beta-gallium oxide (space group No. 12), (Mg_Ga–Fe_Ga) defect complex, charge +1, spin 3/2, on the Ga site with 6 O at a mean 2.00 Å and the Ga site with 6 O at a mean 2.00 Å, about C1 symmetry, nucleus: Fe with 6 O at 1.75 to 1.98 Å, part of the defect and with the most spin / HSE06 hybrid DFT (remark: transition-metal guests' couplings missed their lab check; the ground state is unsure; the orbital term is left out, and may be large) / smallest-magnitude eigenvalue of the iron-57 hyperfine A-tensor -13.6 MHz / principal component of the ⁵⁷Fe hyperfine tensor (second largest in magnitude) -14.6 MHz / largest-magnitude principal value of the ⁵⁷Fe hyperfine tensor -15.3 MHz / core-polarization contribution to the ⁵⁷Fe isotropic hyperfine coupling constant -32.5 MHz